First-principles data

r²SCAN+rVV10 run on ordered Cs0.5Rb0.5ZnSb in #164 finished: field gradient Vzz (Sb) = -12.1 ×10²¹ V/m², field gradient's asymmetry (Sb) = 0.00, quadrupole coupling size (Sb) = 159 MHz, highest NQR line (Sb) = 47.7 MHz
r2SCAN run on Y4Pd3Pt in #6 finished: formation energy = -1.0 eV/atom